Calculated properties

Formula & Symmetry & System & Theory & Remark & Result \\
\hline
α-quartz silicon dioxide & - & As$_\text{Si}$-H$_\text{i}$ pair, q = -1, S = 1/2, approximately C1 symmetry & r2SCAN on HSE06 geometries & this charge is never the stable one & sum of As atomic spin populations 0.67 electrons; sum of H atomic spin populations 0.01 electrons; sum of O atomic spin populations 0.30 electrons; sum of Si atomic spin populations 0.02 electrons \\
beta-Ga2O3 & C2/m & As on O's site, charge 0, spin 1/2, on the O site with 3 Ga at a mean 1.91 Å, about Cs symmetry & HSE & this charge is never the stable one & sum of As atomic spin populations 0.60 electrons; sum of Ga atomic spin populations 0.10 electrons; sum of O atomic spin populations 0.29 electrons \\
ZB gallium(III) arsenide & - & point defect As$_\text{i}$, spin-1/2 center with charge 0, near-Cs symmetry & r2SCAN on HSE06 geometries & - & sum of As atomic spin populations 0.85 electrons; sum of Ga atomic spin populations 0.15 electrons \\
4H-silicon carbide & - & As$_\text{Si}$-V$_\text{C}$ pair, 4H polytype, C(h) and Si(h) sites, q = +2, S = 1/2, ~C_3v & r2SCAN on HSE06 geometries & - & sum of As atomic spin populations 0.22 electrons; sum of C atomic spin populations 0.32 electrons; sum of Si atomic spin populations 0.46 electrons \\